Computed values

AuIn (#65), at 3 GPa
functional: GGA-PBE
V/N: 20.5 Å^3/atom

HfMgZn4 (Pmma)
functional: PET-MAD-S 1.6 (machine-learned potential)
V/N: 16.1 Å^3/atom

CdMgO3Zn (#156), -1% biaxial strain in the (11-20) plane
functional: LDA
V/N: 10.4 Å^3/atom

Ba2Si5Sn3Sr2 (#8)
functional: GGA-PBE
V/N: 28.9 Å^3/atom